compound & space group & case & theory & remark & ⁶⁹Ga isotropic hyperfine coupling [MHz] & Ga-69 dipolar hyperfine constant A$_{dip}$ (A∥ = A$_{iso}$ + 2A_dip) [MHz] \\
\hline
wurtzite GaN & P6$_{3}$mc & point defect N$_{Ga}$, charge +1, spin 1/2, about C3v symmetry, nucleus: Ga with 4 N at 1.95 to 1.97 Å, 5.57 Å from the atom with the most spin & PBEsol on HSE06 geometries & the isotropic part lacks core polarization & -4.27 & 0.30 \\